## tetragonal Mg$_{2}$Rh [I4/mmm, #139]
r2SCAN + Boltzmann transport results
remark: this method missed its lab check
phonon-limited resistivity at 295 K (along a): 6.76 μΩ cm
phonon-limited resistivity at 295 K (along c): 4.78 μΩ cm
phonon-limited resistivity at 295 K (averaged over directions): 5.94 μΩ cm

## atomic Br adlayer on the Si-terminated ZrSi$_{2}$(021) surface (c < a < b), 0.92 nm² cell
rev-vdW-DF2 results
remark: not checked against measurements
mean formation energy per adsorbate (1.1 per nm², against Br2(g)): -2.24 eV
mean formation energy per adsorbate (2.2 per nm², against Br2(g)): -2.22 eV
mean formation energy per adsorbate (3.3 per nm², against Br2(g)): -2.19 eV
mean formation energy per adsorbate (4.4 per nm², against Br2(g)): -2.05 eV
mean formation energy per adsorbate (5.5 per nm², against Br2(g)): -1.96 eV
mean formation energy per adsorbate (6.6 per nm², against Br2(g)): -1.89 eV

## a-InGaZnO$_{4}$ model prepared by cooling at 270 K/ps, O atom (bonded to 2 In, 1 Ga and 1 Zn; 3.44 Å from the defect) at an O vacancy (charge +2; the missing O was bonded to 1 In and 2 Ga; nearest metals Ga at 1.6 Å, Ga at 2.1 Å, In at 2.3 Å, In at 3.3 Å and Zn at 3.6 Å)
HSE06 on r2SCAN geometries results
remark: such values missed their lab check; a learned potential made the glass; includes a lasting rearrangement of the glass
quadrupole coupling C_Q of ¹⁷O: -3.28 MHz

## non-crystalline Si$_{3}$N$_{4}$ with 4.3 surface NH$_{2}$ and 4.3 surface NH per square nanometer, reaction N-H* + MoO2Cl2 → N-MoO2Cl* + HCl at a full inhibitor layer of dichlorodimethylsilane (bound by SiMe2Cl2 + H* → SiC2H6Cl* + HCl; 2.6 per nm²), 1.16 nm² cell, gas at 10 Pa
transition-state theory on r2SCAN+rVV10 results
remark: not checked against measurements; its edge-sharing tetrahedra may be unusually reactive; one patch of a glass that a learned potential made; the slab has a lower form; with estimated vibrations
Arrhenius activation energy of the reaction from the adsorbed state (400 °C): 1.27 eV
log10 of the prefactor of the reaction from the adsorbed state in s⁻¹ (400 °C): 13.2
log10 of the rate constant of the reaction from the adsorbed state in s⁻¹ (400 °C): 3.7
log10 of the reverse rate constant in s⁻¹ (400 °C): 10.1
log10 of the reaction probability per collision (400 °C): -9.1

## hydroxylated monoclinic ZrO$_{2}$($\bar{1}$11) facet bearing 4.5 bridging OH groups per square nanometer, reaction C3H9OSi* + H* → C3H10OSi at a full inhibitor layer of (dimethylamino)trimethylsilane (bound by SiMe3(NMe2) + H* → SiC3H9* + C2H7N; 3.0 per nm²), 1.33 nm² cell
r2SCAN+rVV10 results
Bader charge of the reacting Zr atom at the transition state: 2.68 e
Bader charge of the reacting H atom at the transition state: 0.64 e

## bare NiAl(110), B atom (bonded to 3 H, and to 2 Ni and Al of the surface) of intact adsorbed BH3, coverage 1.08 per nm²
r2SCAN ΔSCF on r2SCAN+rVV10 geometries results
remark: not checked against measurements
core-level B 1s binding-energy shift (relative to B bonded to 3 H in gaseous BH3, after adding the adsorbate-free surface's work function): -4.99 eV
initial-state part of the B 1s shift (relative to B bonded to 3 H in gaseous BH3, after adding the adsorbate-free surface's work function): -0.06 eV
final-state (screening) part of the B 1s shift (relative to B bonded to 3 H in gaseous BH3, after adding the adsorbate-free surface's work function): -4.93 eV

## amorphous Ga-Zn oxide (Ga:Zn = 1:2), O atom (bonded to 2 Ga and 1 Zn; to 2 Ga and 2 Zn without the defect; 3.54 Å from the defect) at interstitial H (charge -1; as H on metal; nearest metals Ga at 1.6 Å, Zn at 1.8 Å, Zn at 2.8 Å, Ga at 2.9 Å and Ga at 2.9 Å)
r2SCAN results
remark: not checked against measurements; a learned potential made the glass; usually not the lowest form at this charge; without the cell's charged background, about 0.2 eV higher per unit of positive charge; with the core hole its sign may differ
initial-state O 1s binding-energy shift (relative to its element's mean in the defect-free film): 0.50 eV
initial-state O 1s binding-energy shift (relative to the same atom without the defect): -0.15 eV

## gaseous Mn(CO), name: carbonylmanganese
binary-encounter-Bethe (BEB) theory on Hartree-Fock orbitals with an ωB97M-V threshold results
remark: not checked against measurements; Hartree-Fock's electronic state may differ from DFT's
total electron-impact ionization cross section at 8 eV: 0.228 Å²
total electron-impact ionization cross section at 10 eV: 1.22 Å²
total electron-impact ionization cross section at 12 eV: 2.04 Å²
total electron-impact ionization cross section at 15 eV: 2.90 Å²
total electron-impact ionization cross section at 20 eV: 4.10 Å²
total electron-impact ionization cross section at 30 eV: 5.72 Å²

## one Ir atom on free-standing monolayer 1H-MoSe2 with one Mo vacancy
rev-vdW-DF2 on r2SCAN+rVV10 geometries results
remark: not checked against measurements; leaving the opening costs more
barrier to pass through the sheet from its deepest site: 4.38 eV

## clean InP(110) slab, C atom (bonded to 2 H, O and C) of intact adsorbed EtOH, coverage 0.68 per nm²
PBEsol ΔSCF on r2SCAN+rVV10 geometries results
remark: not checked against measurements
core-level C 1s binding-energy shift (relative to C bonded to 2 H, O and C in gaseous EtOH): -0.65 eV

## Ta(CH$_{3}$O)(NH)* → Ta(NH)* + CH$_{3}$O* on the N-terminated ε-TaN(10$\bar{1}$1) surface
optB88-vdW//rev-vdW-DF2 results
remark: this method puts whole depositions too far uphill
reaction energy (each species adsorbed separately): 0.14 eV

## clean Mo(110), (cyclopentadienyl)indium adsorbed, 1.12 nm² cell
transition-state theory on r2SCAN+rVV10 results
remark: the adsorbed molecule has a nearly broken bond
Arrhenius activation energy of molecular desorption (250 °C): 2.71 eV
log10 of the prefactor of molecular desorption in s⁻¹ (250 °C): 17.1
log10 of the rate constant of molecular desorption in s⁻¹ (150 °C): -15.2
log10 of the rate constant of molecular desorption in s⁻¹ (250 °C): -9.0
log10 of the rate constant of molecular desorption in s⁻¹ (350 °C): -4.8
log10 of the rate constant of molecular desorption in s⁻¹ (450 °C): -1.8